First-principles data

| crystal | system | theory | remark | result |
|---|---|---|---|---|
| Ga2O3 (amorphous) | Ga atom (neighbours O at 1.82, 1.83 and 1.94 Å; H at 1.55 Å; nearest metal Ga at 2.84 Å; 1.55 Å from the defect) at an O vacancy holding two H (charge 0; as two H on metals; the missing O was bonded to 3 Ga; nearest metals Ga at 1.7 Å, Ga at 2.1 Å, Ga at 2.9 Å, Ga at 3.2 Å and Ga at 3.5 Å) | DFT (r2SCAN) | not checked against measurements; a learned potential made the glass; with the core hole its sign may differ | Ga 1s binding energy shift in the initial-state approximation, relative to the Ga mean in the pristine film -0.70 eV; initial-state contribution to the Ga 1s binding energy shift, referenced to the same atom with no defect present -0.73 eV |
| amorphous Ga-Zn-O with Ga:Zn = 5:1 | Ga atom (neighbours O at 1.82, 1.85, 1.87 and 1.89 Å; nearest metal Ga at 2.90 Å), defect-free, melt-quenched sample 3 | DFT (r2SCAN) | not checked against measurements; a learned potential made the glass | Ga 1s binding energy shift in the initial-state approximation, relative to the Ga mean in the pristine film 0.39 eV |
| amorphous In-Ga-O with In:Ga = 1:5 | Ga atom (bonded to 4 O; to 5 O without the defect; 3.92 Å from the defect) at an O vacancy holding one H (charge -1; as H on metal; the missing O was bonded to 3 Ga; nearest metals Ga at 1.8 Å, Ga at 1.8 Å, Ga at 2.6 Å, Ga at 3.4 Å and Ga at 3.5 Å) | DFT (r2SCAN) | not checked against measurements; a learned potential made the glass; metals trap two of the electrons, and in HSE06 such forms are almost never as stable as charge +1; includes a lasting rearrangement of the glass; without the cell's charged background, about 0.2 eV higher per unit of positive charge; with the core hole its sign may differ | Ga 1s binding energy shift in the initial-state approximation, relative to the Ga mean in the pristine film -0.11 eV; initial-state contribution to the Ga 1s binding energy shift, referenced to the same atom with no defect present 0.00 eV |
| amorphous In-Ga-Zn oxide (In:Ga:Zn = 1:4:1) | Ga atom (bonded to 5 O; to 6 O without the defect; 3.65 Å from the defect) at an O vacancy holding one H (charge +1; as H on metal; the missing O was bonded to 1 In, 2 Ga and 1 Zn; nearest metals Ga at 1.8 Å, In at 2.3 Å, Ga at 2.8 Å, Zn at 2.9 Å and Zn at 3.2 Å) | DFT (r2SCAN) | not checked against measurements; a learned potential made the glass; without the cell's charged background, about 0.2 eV higher per unit of positive charge; with the core hole its sign may differ | Ga 1s binding energy shift in the initial-state approximation, relative to the Ga mean in the pristine film 0.07 eV; initial-state contribution to the Ga 1s binding energy shift, referenced to the same atom with no defect present 0.11 eV |
| In-Ga-Zn oxide (amorphous, 3:2:1 metal atomic ratio) | Ga atom (bonded to 4 O; 3.35 Å from the defect) at an O vacancy (charge 0; the missing O was bonded to 2 In and 1 Ga; nearest metals In at 1.7 Å, In at 1.9 Å, Ga at 2.6 Å, Ga at 3.1 Å and Ga at 3.4 Å) | DFT (r2SCAN) | not checked against measurements; a learned potential made the glass; with the core hole its sign may differ | Ga 1s binding energy shift in the initial-state approximation, relative to the Ga mean in the pristine film -0.12 eV; initial-state contribution to the Ga 1s binding energy shift, referenced to the same atom with no defect present -0.03 eV |
| amorphous In-Ga-O with In:Ga = 1:2 | Ga atom (bonded to 4 O; 3.68 Å from the defect) at an O vacancy holding one H (charge -1; as H on metal; the missing O was bonded to 2 In and 2 Ga; nearest metals In at 1.8 Å, Ga at 2.0 Å, In at 2.1 Å, Ga at 2.5 Å and Ga at 3.7 Å) | DFT (r2SCAN) | not checked against measurements; a learned potential made the glass; metals trap two of the electrons, and in HSE06 such forms are almost never as stable as charge +1; without the cell's charged background, about 0.2 eV higher per unit of positive charge; with the core hole its sign may differ | Ga 1s binding energy shift in the initial-state approximation, relative to the Ga mean in the pristine film 0.00 eV; initial-state contribution to the Ga 1s binding energy shift, referenced to the same atom with no defect present 0.02 eV |
| amorphous Ga-Zn oxide (Ga:Zn = 2:1) | Ga atom (bonded to 4 O; to 5 O without the defect; 2.46 Å from the defect) at an O vacancy (charge +2; the missing O was bonded to 3 Ga; nearest metals Ga at 1.7 Å, Ga at 1.9 Å, Ga at 2.5 Å, Ga at 3.3 Å and Zn at 3.3 Å) | DFT (r2SCAN) | not checked against measurements; a learned potential made the glass; includes a lasting rearrangement of the glass; without the cell's charged background, about 0.2 eV higher per unit of positive charge; with the core hole its sign may differ | Ga 1s binding energy shift in the initial-state approximation, relative to the Ga mean in the pristine film 0.37 eV; initial-state contribution to the Ga 1s binding energy shift, referenced to the same atom with no defect present 0.56 eV |
| In-Ga-Zn oxide (amorphous, 2:3:1 metal atomic ratio) | Ga atom (bonded to 4 O; 3.36 Å from the defect) at an O vacancy with one H 2.5 Å away (charge -1; as H on metal; the missing O was bonded to 2 Ga and 1 Zn; the metals nearest to the vacant site are Ga at 1.4 Å, Zn at 1.6 Å, Ga at 2.9 Å, Ga at 3.4 Å and Zn at 3.4 Å) | DFT (r2SCAN) | not checked against measurements; a learned potential made the glass; metals trap two of the electrons, and in HSE06 such forms are almost never as stable as charge +1; without the cell's charged background, about 0.2 eV higher per unit of positive charge; with the core hole its sign may differ | Ga 1s binding energy shift in the initial-state approximation, relative to the Ga mean in the pristine film -0.11 eV; initial-state contribution to the Ga 1s binding energy shift, referenced to the same atom with no defect present -0.41 eV |